First-principles data

When Nb on Si's site in 4H-SiC (P63mc) (4H polytype, quasi-cubic (k) Si site, charge +1, no free-carrier scattering, 1e20 defects/cm³, 300 K, relaxation-time approximation) is calculated with HSE06 (partly with r2SCAN force constants) + T-matrix and Boltzmann transport (remark: the same calculation in r2SCAN missed its lab check on dopants that give free carriers; the defect's scattering is probably a little low; from a small supercell, whose images affect the defect strongly), the phonon frequency at 50% cumulative lattice thermal conductivity is 2.6 THz and the phonon mean free path at 50% cumulative thermal conductivity is 1500 nm.

We ran r2SCAN + T-matrix and Boltzmann transport on interstitial Li in wurtzite AlN (P63mc) (charge +1, no free-carrier scattering, 1e20 defects/cm³, 300 K, relaxation-time approximation) (remark: this method missed its lab check on dopants that give free carriers; the defect's scattering is probably a little low) and found that its phonon frequency at 50% cumulative lattice thermal conductivity is 4.1 THz and its phonon mean free path at 50% cumulative thermal conductivity is 520 nm.

We ran PBEsol (partly with r2SCAN force constants) + T-matrix and Boltzmann transport on Nb on In's site in zinc-blende InP (F-43m) (neutral, 2 unpaired electrons, 1e20 defects/cm³, 300 K, relaxation-time approximation) (remark: the same calculation in r2SCAN missed its lab check; leaves out scattering by the defect's spin or reorientation; from a small supercell, whose images affect the defect strongly) and found that its phonon frequency at 50% cumulative lattice thermal conductivity is 1.2 THz and its phonon mean free path at 50% cumulative thermal conductivity is 510 nm.

When the C_{Mg} defect in MgO (Fm-3m, No. 225) (Q = -2 e, N_unpaired = 2, C shifted off the lattice site (quasi-interstitial with adjacent vacancy), free-carrier scattering omitted, N_defect = 1 x 10^20 cm^-3, at 300 K within the RTA) is calculated with r2SCAN + T-matrix and Boltzmann transport (remark: this method missed its lab check on dopants that give free carriers; the defect's scattering is probably a little low; leaves out scattering by the defect's spin or reorientation), the phonon frequency at 50% cumulative lattice thermal conductivity is 6.1 THz and the phonon mean free path at 50% cumulative thermal conductivity is 20 nm.